First-principles data

HSE06 ΔSCF on r2SCAN geometries predicts that a complex of a hydrogen interstitial defect and a sulfur substitutional in diamond cubic Si in Fd-3m, cubic (charge +1, atom: S with 3 Si at 2.33 Å, part of the defect) (remark: such values missed their lab check, which had only other elements; one k-point can split like atoms by about 0.3 eV; less sure, as charge may have moved towards the hole) has a S 2p core-level binding energy shift relative to substitutional S on the Si site in charge state 0 of 0.63 eV.
PBE0-D3(BJ)//ωB97X-D3(BJ) predicts that the gas-phase dissociation GaHF2 → GaF2 + H (remark: not checked against measurements) has a ΔE_diss(0 K) of 3.25 eV.
a collision-limit estimate on CCSD(T)//PBE0-D3(BJ) gives the gas-phase reaction ZnH(OiPr) → ZnH + OiPr (remark: not checked against measurements) an upper limit of log10 k∞ (k∞ in s⁻¹) at 200 °C of -25.7, an upper limit of log10 k∞ (k∞ in s⁻¹) at 300 °C of -18.1 and an upper limit of log10 k∞ (k∞ in s⁻¹) at 400 °C of -12.7.
rev-vdW-DF2 predicts that adsorption of WF6 on Ta-terminated θ-TaN(0001) (bare) (associative (non-dissociative) adsorption at 1.12 nm⁻²) (remark: the same calculation in r2SCAN+rVV10 missed its lab check; the surface is metastable, as it has a lower form; at best metastable, as a reacted form is lower in r2SCAN+rVV10) has an adsorption energy (negative if bound) of -2.49 eV.
r2SCAN-D4//PBE0-D3(BJ) predicts that the gas-phase reaction Fe(CO)4(thf) → Fe(CO)3(thf) + CO (thf: tetrahydrofuran) (remark: this method missed its lab check; a ground state's spin is unsure) has a bond dissociation enthalpy at 298 K of 137.4 kJ mol⁻¹.
r2SCAN+rVV10 predicts that the reaction NH3(g) → NH2* + H* (dissociative adsorption; NH2 goes to the Ga rest atom and H to the Ga adatom) at an adatom and the nearest rest atom (bare Ga and bare Ga) on GaN(0001)-(2×2)-Ga_ad, clean surface (lateral cell area of 1.05 nm²) has a d(N–Ga) at the TS (bond formed) of 1.91 Å, a d(H–Ga) at the TS (bond formed) of 1.93 Å, a transition-state interatomic distance of the N–H bond broken in the reaction of 1.64 Å and a minimum possible magnitude of the imaginary frequency at the saddle point of 1106 cm^-1.
CCSD(T)//ωB97X-D3(BJ) gives the gas-phase dissociative electron attachment e⁻ + TiCl(NMe2) → Ti(NMe2) + Cl⁻ (remark: not checked against measurements; a ground state's spin is unsure) a thermodynamic energy threshold E_thr at 0 K of 1.72 eV.
ωB97M-V/SMD//B3LYP-D4 with no outer waters predicts that aqueous [Ga(NH3)4(H2O)2]³⁺ (octahedral, singlet) has a lowest Wiberg bond order from Ga to ammonia of 0.46, a highest Wiberg bond order from Ga to ammonia of 0.47 and a Wiberg bond index (WBI) of the Ga–water bond of 0.34.
r2SCAN on r2SCAN+rVV10 geometries gives a surface Si atom (bonded to F and 3 N; 1.3 Å below the surface's top heavy atom; one of 9 alike) of β-Si3N4(0001) with 6.0 F and 6.0 NH per nm² an atoms-in-molecules (AIM) charge on Si in the ground state of 3.14 e and a Q_Bader of Si (final state, incl. core-hole charge) of 3.22 e.
DFT-HSE06 gives polar Pca2₁ HfO2 containing Dy on 6.25% of cation sites together with compensating O-site vacancies on 1.56% of O sites (fully relaxed, single Hf30Dy2O63 SQS) an εr^S (static, mean) of 21.0, a long-axis (a) static dielectric constant, strain-clamped of 18.5, a b-axis static k value at fixed strain of 22.2 and a static k value along the polar c axis at fixed strain of 22.3.
r2SCAN+rVV10 predicts that a perovskite (SrHfO3)_8 cell with Mg occupying 1 and Ta occupying 2 of the Hf positions (stress-free P-1 cell, most stable atomic arrangement found) (remark: not checked against measurements) has a mean bond distance around Hf of 2.072 Å, a shortest bond distance involving hafnium of 2.043 Å, a Hf effective coordination number of 6, a largest hafnium shift from the ideal position of 0.00 Å and a largest oxygen shift from the ideal position of 0.48 Å.
DFT-HSE06 gives a molybdenum interstitial defect in monoclinic Ga2O3 (remark: a lower state may be missing; this method missed its lab check on levels) a zero-phonon line (ZPL) for hole capture at q = +3 of 2.82 eV, a reorganization energy for hole capture by the q = +3 defect of 1.81 eV, an average phonon energy ⟨ħω⟩ for hole trapping at a defect of charge +3 of 63 meV, a classical barrier height Eb for nonradiative h⁺ capture at q = +3 of 0.14 eV, a free-to-bound emission peak (radiative hole capture, initial q = +3) of 1.01 eV and an emission linewidth at 300 K for hole capture by the +3 charge state of 0.87 eV.